Computed values

At the PET-OMat-S (machine-learned potential) level, Ge1 Ni2 Pd1 Pt1 Si3 [Pm, #6] shows a bulk modulus of 152 GPa. According to PBEsol, a sheet of In3GaSe4 has a mean distance to the nearest neighbour of 2.548 Å, a height between the outermost atoms of 5.369 Å, a lattice constant a of 7.850 Å, a lattice constant b of 13.60 Å, a mean distance from In to its 4 nearest neighbours of 2.653 Å and a mean distance from Ga to its 4 nearest neighbours of 2.514 Å.